Simulation summary

crystal, functional, remark, result
CsCl-type HoRh (110) on a cubic Y3Al5O12 (110) substrate, r2SCAN+rVV10, -, interfacial dipole energy 0.76 eV
pyrite-type PdSb2 (111) on a cubic Mg2Sn (111) substrate, r2SCAN+rVV10, -, interfacial dipole energy 1.24 eV
orthorhombic BaCO3 (100) on a cubic InSb (111)A substrate, r2SCAN+rVV10, -, interfacial dipole energy -0.63 eV
"cubic Ge (110) on a tetragonal Ga2AsP (112) [zincblende (110)] substrate, lattice match 2", r2SCAN+rVV10, -, dipole at the interface 0.06 eV
tetragonal Bi2O2Se (103) on a rhombohedral GeSb2Te4 (0001) substrate, r2SCAN+rVV10, -, interfacial dipole energy 0.15 eV
R3m BaTiO3(11-20) on P63/mmc CuScO2(11-22), r2SCAN+rVV10, -, interfacial dipole energy -0.95 eV
cubic C (111) on an orthorhombic MgB4 (100) substrate, r2SCAN+rVV10, -, interfacial dipole energy 1.78 eV
Amm2 BaTiO3(100) on Fm-3m MgSe(100), r2SCAN+rVV10, -, interfacial dipole energy 0.21 eV
orthorhombic La3TaO7 (001) on a trigonal Si3N4 (10-10) substrate, r2SCAN+rVV10, -, interfacial dipole energy -2.22 eV
tetragonal BaTiO3 (100) on a zinc-blende BN (100) substrate, r2SCAN+rVV10, -, interfacial dipole energy -0.32 eV
tetragonal Zr2Si (001) on a cubic Ag2O (100) substrate, r2SCAN+rVV10, -, interfacial dipole energy -1.14 eV
tetragonal NbP (001) on a tetragonal ZnF2 (100) substrate, r2SCAN+rVV10, -, interfacial dipole energy -1.63 eV
Bi2Te3/Sb2Te3 heterobilayer, r2SCAN+rVV10, "unreliable, as it has next to no gap", interface dipole potential step 0.014 eV
tetragonal NbP (001) on a cubic GaN (110) substrate, r2SCAN+rVV10, -, interfacial dipole energy 0.00 eV
NaCl-type TbAs (100) on a cubic Cu3NbSe4 (100) substrate, r2SCAN+rVV10, -, interfacial dipole energy -0.66 eV
tetragonal Mo5Si3 (110) on a trigonal SiO2 (01-11) substrate, r2SCAN+rVV10, -, interfacial dipole energy -0.19 eV
CsCl-type YbPd (111) on a hexagonal CdSe (10-10) substrate, r2SCAN+rVV10, -, interfacial dipole energy -2.18 eV
orthorhombic BaCu2S2 (100) on an orthorhombic SrCaGe (001) substrate, r2SCAN+rVV10, -, interfacial dipole energy 1.40 eV
Cmcm Pd3S(001) on Fd-3m Gd2Sn2O7(110), r2SCAN+rVV10, -, interfacial dipole energy 0.92 eV
orthorhombic HfSi2 (001) on an orthorhombic Si2N2O (100) substrate, r2SCAN+rVV10, -, interfacial dipole energy -0.07 eV
monoclinic Ni3Sn4 (100) on a mullite-type Bi2Al4O9 (001) substrate, r2SCAN+rVV10, -, interfacial dipole energy 1.08 eV
P4/nmm LaCuOS(001) on Pnma SrHfO3(010), r2SCAN+rVV10, -, interfacial dipole energy 2.96 eV
Cmm2 V2MoO8(010) on Pnma Sb2S3(100), r2SCAN+rVV10, -, interfacial dipole energy 0.59 eV
"I-42d ZnSnP2(101) on I-42d CuAlSe2(101), fit 2", r2SCAN+rVV10, -, dipole at the interface 0.10 eV